Within r2SCAN+U, Sr10Cu5WMo4O30 (C2/m) is found to have a magnetic moment of 0.00 μ_B/atom.

Within r2SCAN+rVV10, OsOCl2 (Immm) is found to have a second-order elastic constant C11 of 160 GPa, a second-order elastic constant C12 of 19.6 GPa, a second-order elastic constant C13 of 26.6 GPa, a second-order elastic constant C22 of 529 GPa, a second-order elastic constant C23 of 10.7 GPa and a second-order elastic constant C33 of 30.9 GPa.